crystal	space group	functional	calculated lowest direct bandgap [eV]	theoretical density [g/cm^3]	E_compound − E_competing phases [meV per atom]
PtFeMg2O6	R3	hybrid DFT (HSE06)	1.36	6.38	124